Calculated properties

Q: What does r2SCAN+rVV10 give for a surface Zr atom (bonded to 6 O, and to N of the adsorbate; 1.5 Å below the adsorbate-free surface's top heavy atom; one of 2 alike) beside the adsorbed product of the step O-H* + Ti(NMe2)4 → O-Ti(NMe2)3* + HNMe2 on hydroxylated (-111) surface of monoclinic ZrO2 with 4.5 bridging OH groups per nm² (0.75 nm⁻² coverage) (remark: the product may have lower forms)?
A: The length of the shortest zirconium–oxygen bond is 2.08 angstrom, the longest Zr–O bond is 2.30 angstrom and the Zr–N bond length to the adsorbate is 2.40 angstrom.